At the r²SCAN+rVV10 level, silicon replacing aluminum paired with carbon replacing nitrogen at the 180-degree domain wall on (213̄0) in wurtzite AlN (IDB* structure, kink-kink separation 2.5 cells, kink-mediated wall motion using the existing kinks, charge q = 0, defect at (0.333, 0.667, 0) + (-0.333, 0.333, 0) in nonpolar-parent fractional coordinates, areal density 1/(82 Å²) on the wall) shows a minimum bond length at Si in the minimum-energy configuration at the domain wall of 1.78 Å, a net Bader charge of Si at its preferred position at the wall of 3.10 e, a minimum bond length at C in the minimum-energy configuration at the domain wall of 1.78 Å, a net Bader charge of C at its preferred position at the wall of -3.05 e, a shortest Si bond length in the preferred domain of 1.78 Å and a net atomic charge of Si from Bader analysis, preferred domain of 3.08 e.